DFT results

Compound	Symmetry	Case	Theory	Remark	Result
HfO2 on In2O3 (both amorphous)	-	In atom (bonded to 4 O at 2.06 to 2.17 Å; 2.6 Å from the defect's centre; 3.0 Å into the amorphous In2O3 from the interface) at an O vacancy with 2 N in place of 2 O beside it (charge +2; 0.6 Å into the amorphous In2O3 from the interface) in a stack	PBEsol ΔSCF on HSE06 geometries	atoms' shifts narrowly missed their lab check; one small model of the interface; includes a wider rearrangement of the stack	core-level In 3d binding-energy shift (relative to the mean line inside the amorphous In2O3 without the defect) 0.57 eV; initial-state part of the In 3d shift (relative to the mean line inside the amorphous In2O3 without the defect) 0.66 eV; final-state (screening) part of the In 3d shift (relative to the mean line inside the amorphous In2O3 without the defect) -0.09 eV
amorphous oxide of In and Ga in the atomic ratio 1:2	-	In atom (neighbours O at 2.09, 2.10, 2.14, 2.18, 2.26 and 2.36 Å; nearest metal Ga at 2.92 Å), defect-free, melt-quenched sample 8	HSE06 ΔSCF on r2SCAN geometries	not checked against measurements; a learned potential made the glass	core-level In 3d binding-energy shift (relative to its element's mean in the defect-free film) -0.31 eV
HfO2 on InGaZnO4 (both amorphous)	-	In atom (bonded to 4 O at 2.03 to 2.12 Å; 4.8 Å from the defect's centre; 5.6 Å into the amorphous InGaZnO4 from the other interface) at an O vacancy with added 2 H (charge +4; 5.5 Å into the amorphous InGaZnO4 from the interface) in a stack	HSE06 ΔSCF	atoms' shifts narrowly missed their lab check; one small model of the interface; includes a wider rearrangement of the stack; atoms move off their sites; the passivant doesn't stay bonded at the defect	core-level In 3d binding-energy shift (relative to the same atom without the defect) 0.96 eV
In-Ga-Zn oxide (amorphous, 2:1:3 metal atomic ratio)	-	In atom (neighbours O at 2.07, 2.11, 2.12, 2.22 and 2.52 Å; nearest metal Zn at 3.02 Å; 3.57 Å from the defect) at an O vacancy (charge +2; the missing O was bonded to 3 In and 1 Zn; nearest metals In at 2.1 Å, In at 2.4 Å, In at 2.7 Å, Zn at 2.8 Å and Zn at 3.4 Å)	LAK ΔSCF on r2SCAN geometries	not checked against measurements; a learned potential made the glass; includes a lasting rearrangement of the glass; without the cell's charged background, about 0.2 eV higher per unit of positive charge	core-level In 3d binding-energy shift (relative to its element's mean in the defect-free film) 0.47 eV
amorphous In-Zn oxide (In:Zn = 2:1)	-	In atom (neighbours O at 2.03, 2.07, 2.15, 2.21 and 2.33 Å; nearest metal In at 3.10 Å; 2.47 Å from the defect) at an O vacancy (charge +2; the missing O was bonded to 3 In; nearest metals In at 1.9 Å, In at 2.2 Å, In at 2.5 Å, In at 3.0 Å and In at 3.2 Å)	r2SCAN ΔSCF	not checked against measurements; a learned potential made the glass; without the cell's charged background, about 0.2 eV higher per unit of positive charge	core-level In 3d binding-energy shift (relative to its element's mean in the defect-free film) 0.26 eV
In-Ga-Zn oxide (amorphous, 1:3:2 metal atomic ratio)	-	In atom (neighbours O at 2.09, 2.09, 2.14, 2.18 and 2.21 Å; nearest metal Ga at 3.25 Å; 2.48 Å from the defect) at interstitial H (charge +1; as a hydroxyl; nearest metals Zn at 2.4 Å, In at 2.5 Å, Zn at 2.6 Å, Ga at 2.8 Å and Zn at 3.5 Å)	LAK ΔSCF on r2SCAN geometries	not checked against measurements; a learned potential made the glass; without the cell's charged background, about 0.2 eV higher per unit of positive charge	core-level In 3d binding-energy shift (relative to its element's mean in the defect-free film) 0.39 eV
In2O3 with an amorphous structure	-	In atom (with a share of the trapped electrons; neighbours O at 2.03, 2.18 and 2.26 Å; nearest metal In at 2.77 Å; 2.91 Å from the defect) at interstitial H (charge -1; as a hydroxyl; nearest metals In at 2.7 Å, In at 2.8 Å, In at 2.9 Å, In at 3.2 Å and In at 3.7 Å)	HSE06 ΔSCF on r2SCAN geometries	not checked against measurements; a learned potential made the glass; metals trap two of the electrons, and in HSE06 such forms are almost never as stable as charge +1; without the cell's charged background, about 0.2 eV higher per unit of positive charge	core-level In 3d binding-energy shift (relative to its element's mean in the defect-free film) 0.18 eV
amorphous In-Zn oxide (In:Zn = 1:2)	-	In atom (with a share of the trapped electrons; neighbours O at 2.17, 2.20, 2.23, 2.24 and 2.24 Å; nearest metal Zn at 3.17 Å; 2.1 Å from the defect) at an O vacancy (charge 0; the missing O was bonded to 2 In and 2 Zn; nearest metals Zn at 1.7 Å, In at 2.1 Å, In at 2.1 Å, Zn at 2.7 Å and Zn at 3.3 Å)	LAK ΔSCF on r2SCAN geometries	not checked against measurements; a learned potential made the glass; it may ionize in a larger cell	core-level In 3d binding-energy shift (relative to its element's mean in the defect-free film) -0.08 eV
amorphous oxide of In and Zn in the atomic ratio 5:1	-	In atom (with a share of the trapped electrons; neighbours O at 2.10, 2.17 and 2.24 Å; nearest metal In at 2.78 Å; 3.39 Å from the defect) at an O vacancy holding one H (charge -1; as H on metal; the missing O was bonded to 3 In; nearest metals In at 1.9 Å, In at 2.0 Å, In at 3.4 Å, In at 3.5 Å and Zn at 3.5 Å)	r2SCAN ΔSCF	not checked against measurements; a learned potential made the glass; it may ionize in a larger cell; metals trap two of the electrons, and in HSE06 such forms are almost never as stable as charge +1; without the cell's charged background, about 0.2 eV higher per unit of positive charge	core-level In 3d binding-energy shift (relative to its element's mean in the defect-free film) -0.25 eV
InGaZnO4 with an amorphous structure	-	nearest metal to an H on metal at an O vacancy holding one H (charge -1; with two electrons trapped on metals)	HSE06 ΔSCF on r2SCAN geometries	not checked against measurements; a learned potential made the glass; without the cell's charged background, about 0.2 eV higher per unit of positive charge; most sites may ionize in a larger cell; some sites include a lasting rearrangement of the glass; most sites are probably less stable than at charge +1	core-level In 3d binding-energy shift (relative to its element's mean in the defect-free film, mean over 16 sites where that is In) -0.21 eV; core-level In 3d binding-energy shift (relative to its element's mean in the defect-free film, lowest of 16 sites where that is In) -0.67 eV; core-level In 3d binding-energy shift (relative to its element's mean in the defect-free film, highest of 16 sites where that is In) 0.34 eV; core-level In 3d binding-energy shift (relative to its element's mean in the defect-free film, mean over the 7 sites where it's bonded to 4 O and 1 H) -0.17 eV; core-level In 3d binding-energy shift (relative to its element's mean in the defect-free film, mean over the 7 sites where it's bonded to 5 O and 1 H) -0.32 eV
amorphous oxide of In and Ga in the atomic ratio 1:1	-	In atom (with a share of the trapped electrons; neighbours O at 2.06, 2.11 and 2.24 Å; nearest metal In at 2.79 Å; 4.55 Å from the defect) at interstitial H (charge -1; as a hydroxyl; nearest metals Ga at 2.3 Å, Ga at 2.6 Å, In at 2.6 Å, Ga at 2.7 Å and In at 2.7 Å)	r2SCAN ΔSCF	not checked against measurements; a learned potential made the glass; metals trap two of the electrons, and in HSE06 such forms are almost never as stable as charge +1; includes a lasting rearrangement of the glass; without the cell's charged background, about 0.2 eV higher per unit of positive charge	core-level In 3d binding-energy shift (relative to its element's mean in the defect-free film) -0.10 eV
bilayer model 2 of a-SiO2 on top of a-InGaZnO4	-	In atom (bonded to 5 O at 2.03 to 2.20 Å; 4.3 Å from the defect's centre; 1.4 Å into the amorphous InGaZnO4 from the interface) at an O vacancy with added H (charge +3; 0.3 Å into the amorphous InGaZnO4 from the interface) in a stack	HSE06 ΔSCF	atoms' shifts narrowly missed their lab check; one small model of the interface; includes a wider rearrangement of the stack; atoms move off their sites; the passivant doesn't stay bonded at the defect	core-level In 3d binding-energy shift (relative to the same atom without the defect) 0.96 eV
zinc-blende CdTe	F-43m	As on Te's site next to In on Cd's site, charge 0, atom: In with 1 As at 2.59 Å and 3 Te at 2.87 Å, part of the defect	r2SCAN ΔSCF	such values missed their lab check, which had only other elements	core-level In 3d binding-energy shift (relative to In on Cd's site at charge +1) -0.58 eV; initial-state part of the In 3d shift (relative to In on Cd's site at charge +1) -0.58 eV; final-state (screening) part of the In 3d shift (relative to In on Cd's site at charge +1) 0.00 eV
In-Ga-Zn oxide (amorphous, 3:2:1 metal atomic ratio)	-	In atom (with a share of the trapped electrons; neighbours O at 2.14, 2.17, 2.21 and 2.37 Å; nearest metal Ga at 2.63 Å; 2.1 Å from the defect) at an O vacancy holding one H (charge -1; as H on metal; the missing O was bonded to 2 In, 1 Ga and 1 Zn; nearest metals Ga at 1.6 Å, In at 2.1 Å, In at 2.2 Å, Zn at 2.9 Å and Zn at 3.0 Å)	HSE06 ΔSCF on r2SCAN geometries	not checked against measurements; a learned potential made the glass; it may ionize in a larger cell; metals trap two of the electrons, and in HSE06 such forms are almost never as stable as charge +1; without the cell's charged background, about 0.2 eV higher per unit of positive charge	core-level In 3d binding-energy shift (relative to its element's mean in the defect-free film) -0.67 eV
amorphous In-Ga-Zn oxide (In:Ga:Zn = 3:1:1)	-	In atom (with a share of the trapped electrons; neighbours O at 2.23, 2.25, 2.28, 2.28 and 2.39 Å; nearest metal Ga at 2.65 Å; 2.62 Å from the defect) at interstitial H (charge -1; as a hydroxyl; nearest metals Ga at 2.4 Å, In at 2.5 Å, In at 2.6 Å, Ga at 2.9 Å and In at 3.1 Å)	r2SCAN ΔSCF	not checked against measurements; a learned potential made the glass; it may ionize in a larger cell; metals trap two of the electrons, and in HSE06 such forms are almost never as stable as charge +1; includes a lasting rearrangement of the glass; without the cell's charged background, about 0.2 eV higher per unit of positive charge	core-level In 3d binding-energy shift (relative to its element's mean in the defect-free film) -0.42 eV
HfO2 on In3GaZn2O8 (both amorphous)	-	In atom (bonded to 5 O at 2.09 to 2.17 Å; 2.3 Å from the defect's centre; 1.8 Å into the amorphous In3GaZn2O8 from the interface) at an O vacancy (charge +2; 0.4 Å into the amorphous HfO2 from the interface) in a stack	PBEsol ΔSCF on HSE06 geometries	atoms' shifts narrowly missed their lab check; one small model of the interface; includes a wider rearrangement of the stack; atoms move off their sites	core-level In 3d binding-energy shift (relative to the same atom without the defect) 0.41 eV; initial-state part of the In 3d shift (relative to the same atom without the defect) 0.41 eV; final-state (screening) part of the In 3d shift (relative to the same atom without the defect) 0.00 eV